We ran DFT (LDA) on a neutral Zr vacancy in ZrTiS2Se2 [P-3m1] (24-atom cell, from the pure elements) (remark: doubtful: it includes the strain energy of another functional's geometry) and found that its formation energy is 8.94 eV.
When the neutral Sb vacancy (next to 3 B and 1 Ga) in GaBSb2 [R3m] (28-atom cell, from the pure elements) is calculated with revPBE (remark: doubtful: it includes the strain energy of another functional's geometry), the formation energy is -0.03 eV.
When the neutral Hg vacancy in HgCdSTe [P3m1] (36-atom cell, from the pure elements) is calculated with PBE+D3(BJ) (remark: doubtful: it includes the strain energy of another functional's geometry), the formation energy is 1.94 eV.
We ran DFT-PBE on neutral interstitial Al in AlGaMg3O6 [R3m] (44-atom cell, from the pure elements) and found that its formation energy is 2.20 eV.
When the neutral Al vacancy (site 1 of 2) in AlInP2 [P3m1] (32-atom cell, from the pure elements) is calculated with PET-OMat-S (machine-learned potential), the formation energy is 4.59 eV.
When a neutral Te-on-S antisite defect (site 2 of 2) in Pb4S2SeTe [R3m] (32-atom cell, from the pure elements) is calculated with MACE-MPA-0 (machine-learned potential), the formation energy is 0.43 eV.
When the neutral Pt vacancy in Hg4Pt [Im-3m] (25-atom cell, Hg-rich) is calculated with DFT-PBE, the formation energy is 1.13 eV.
We ran DFT-PBE on the neutral Se vacancy (site 3 of 3) in Cu2GeSe3 [Cc] (36-atom cell, from the pure elements) and found that its formation energy is 1.38 eV.
When a neutral C vacancy in CSi7 [Amm2] (32-atom cell, Si-rich) is calculated with DFT-PBE (remark: doubtful: it includes the strain energy of another functional's geometry), the formation energy is 2.92 eV.
When the neutral Cl vacancy (10-fold site) in LaKCl4 [R-3m] (24-atom cell, from the pure elements) is calculated with MACE-MPA-0+D3(BJ) (machine-learned potential), the formation energy is 3.60 eV.
When neutral interstitial N in Ba5Si3 [P4/ncc] (32-atom cell, Si-rich) is calculated with DFT-PBE (remark: doubtful: it includes the strain energy of another functional's geometry), the formation energy is -1.29 eV.
We ran DFT-PBEsol on the neutral O vacancy in tetragonal rutile VO2 (24-atom cell, O-rich) and found that its formation energy is 3.91 eV.
When the neutral N vacancy in Ti2CN [R-3m] (32-atom cell, from the pure elements) is calculated with r2SCAN+rVV10 (remark: doubtful: it includes the strain energy of another functional's geometry), the formation energy is 3.35 eV.
When a neutral Mg vacancy in MgCu2 [Fd-3m] (24-atom cell, Cu-rich) is calculated with DFT-PBE, the formation energy is 1.06 eV.
When neutral interstitial Cu in paratellurite (TeO2) (24-atom cell, O-rich) is calculated with MACE-MPA-0+D3(BJ) (machine-learned potential), the formation energy is 1.75 eV.
When neutral interstitial O in trigonal Se [P3121] (27-atom cell, from the pure elements) is calculated with MACE-MPA-0 (machine-learned potential), the formation energy is -0.52 eV.